Crystal & Space group & Case & Method & Remark & Result \\
\hline
hexagonal molybdenum ditelluride & - & H interstitial (H$_{\mathrm{i}}$) & DD-RSH-CAM & this method missed its lab check on levels & zero-phonon line for hole capture in charge state 0 0.72 eV; reorganization energy for hole capture by the q = 0 defect 0.37 eV; mean phonon energy E$_{ph}$ for capture of a hole by the 0 charge state 16 meV; lower limit on the Huang–Rhys factor for hole capture by a center of charge 0 24.0; classical activation barrier to radiationless hole capture at a centre of charge 0 0.08 eV; peak emission energy E$_{em}$ for hole capture at charge 0 (if radiative) 0.35 eV \\
H$_{2}$* → 2 H* on O-precovered Ir(211) (9.1 O/nm²) & - & slab cell with a surface area of 1.09 nm² & r2SCAN+rVV10//rev-vdW-DF2 & not checked against measurements; a pose with a barely broken bond is lower; an adsorbed state may be short-lived; the layer rearranges into a lower form than its reference; the layer has a lower arrangement that the search missed; the search may have missed a lower arrangement of the layer & reaction energy at infinite separation of the adsorbed species -1.14 eV \\
Pb2ZrTiO6 & R3m & Cr on Pb's site, on the 3a site with 9 O neighbours at a mean 2.77 Å & HSE06 hybrid DFT & a lower state may be missing; this method missed its lab check & most positive thermodynamically stable charge state 3 e \\
rutile germania & - & vacancy–As defect pair (VO–AsGe), charge -1, atom: O with 2 Ge at 1.85 to 1.86 Å and 1 As at 2.01 Å, 2.0 Å from the defect & r2SCAN meta-GGA & the vacancy's electrons may be shared out unevenly & ground-state q$_{Bader}$(O) -1.27 e; Bader charge difference Δq of O (defective minus pristine crystal) 0.02 e \\
SiH$_{3}$SiH$_{2}$ adsorbed on Si-terminated tetragonal WSi$_{2}$(112) precovered with 4.0 N(CH$_{3}$)$_{2}$ per nm² & - & slab cell with a surface area of 1.24 nm² & r2SCAN+rVV10//rev-vdW-DF2 & the same calculation in rev-vdW-DF2 missed its lab check on clean surfaces & reaction energy of formation from gaseous SiH$_{4}$ and gaseous H$_{2}$ -0.51 eV; coverage-induced change in adsorption energy from the clean surface (positive if weaker) 0.50 eV \\
interstitial C at the coincidence interface of Si-terminated CoSi2(111) with Ru(0001) & - & one solute atom per 0.86 nm², matched at 7:13 surface cells, rotated by 5.2°, Ru strained by 2% and 2% & RPBE & the same calculation in r2SCAN missed its lab check; an idealized interface, with no sites tried inside the Ru; it's nearly two separate defects in one place; the conductor would break within itself first & ΔW$_{sep}$ per solute atom (Rice-Wang), solute on the CoSi$_{2}$ fracture surface, negative for embrittlement 1.00 eV \\
adsorbate-free Ta(110) & - & O atom (bonded to 3 Ta of the surface) of reacted CO2 (split into CO (on Ta) and O (on Ta)), adsorbed at a surface density of 0.81 × 10¹⁴ per cm² & PBEsol ΔSCF on r2SCAN+rVV10 geometries & not checked against measurements; other products may be lower & BE(O 1s) + Φ(adsorbate-free surface) − BE(O 1s, O bonded to C in CO$_{2}$ gas) -5.92 eV \\
ordered Hf$_{0.5}$Zr$_{0.5}$O$_{2}$ & #7 & Sr–C defect pair (SrHf–CO), polar orthorhombic phase, Hf and Zr in alternate (001) planes, charge -1, spin 1/2, on the O site with 2 Hf and 1 Zr at a mean 2.11 Å, about C1 symmetry, nucleus: Zr with 7 O at 2.05 to 2.30 Å, 3.55 Å from the atom with the most spin & HSE06 hybrid DFT & the isotropic part is numerically unsure by about 3 MHz; the isotropic part lacks core polarization & zirconium-91 principal hyperfine coupling (smallest in magnitude) -4.06 MHz; A(⁹¹Zr) principal value (middle in magnitude) -4.35 MHz; ⁹¹Zr hyperfine interaction tensor eigenvalue of greatest magnitude -8.05 MHz \\
amorphous In-Zn oxide (In:Zn = 1:2) & - & O atom (bonded to 4 Zn; 3.22 Å from the defect) at interstitial H (charge -1; as H on metal; nearest metals Zn at 1.7 Å, Zn at 1.7 Å, Zn at 2.6 Å, Zn at 2.7 Å and Zn at 2.9 Å) & HSE06 on r2SCAN geometries & such values missed their lab check; a learned potential made the glass; usually not the lowest form at this charge; includes a lasting rearrangement of the glass & C_Q(¹⁷O) -1.90 MHz \\
HfO$_{2}$ (hafnia) & #29 & Zr–Ta defect pair (ZrHf–TaHf), charge 0, spin 1/2, about C1 symmetry, nucleus: Hf with 7 O at 2.04 to 2.26 Å, 3.38 Å from the atom with the most spin & PBEsol on HSE06 geometries & hardly checked against measurements for such a metal; the electron may be partly the host's own; the isotropic part lacks core polarization & Hf-177 isotropic HFCC 13.8 MHz; ¹⁷⁷Hf anisotropic hyperfine parameter b (A∥ = a + 2b) -0.49 MHz \\
polar orthorhombic (Pca21) HfO2 with Sc on 6.25% of the cation sites and V on 6.25% of the cation sites & - & stress-free, one quasi-random Hf28Sc2V2O64 cell & DFT (PBEsol) & not checked against measurements & a-axis lattice parameter 5.244 Å; b-axis length 4.992 Å; lattice parameter c 5.037 Å \\
Si(100)-(2×1) slab with one OH at the same end of every dimer in a row and one H at the opposite end & - & surface Si atom (bonded to O and 2 Si, and to Br of the adsorbate; 1.5 Å below the adsorbate-free surface's top heavy atom) beside reacted Br2 (split into 2 × Br (on Si)), adsorbed at a surface density of 0.85 × 10¹⁴ per cm² & r2SCAN+rVV10 & the surface is metastable, as it has a lower form; other products may be lower & Si-O bond distance 1.65 Å; minimum bond distance r$_{min}$(Si–Si) 2.33 Å; longest Si–Si bond 2.35 Å; Si(surface)-Br(adsorbate) bond distance 2.25 Å \\